First-principles data

near-interface Sn_Ga plus H in an a-SiO2/a-InGaZnO4 stack, z = 6.3 Å into amorphous InGaZnO4, with z = 0 at interface 1
functional: DFT-r2SCAN
remark: one site in one model; an unsure charge correction; not checked against measurements
H dissociation energy to interstitial H 6.0 Å into a-InGaZnO4, E_F at the VBM of a-InGaZnO4: -0.07 eV
binding energy (positive if bound) relative to interstitial H 6.0 Å into the amorphous InGaZnO4, Fermi level at mid-gap of amorphous InGaZnO4: -0.07 eV
binding energy relative to interstitial H 6.0 Å into amorphous InGaZnO4, bound positive, Fermi level at the amorphous InGaZnO4 conduction band edge: -0.07 eV